Computed values

Formula; Space group; Method; Electronic density of states near the Fermi level (within about 0.2 eV) [states/eV per atom]
MgCdPt3Si; R3m; optB86b-vdW; 0.212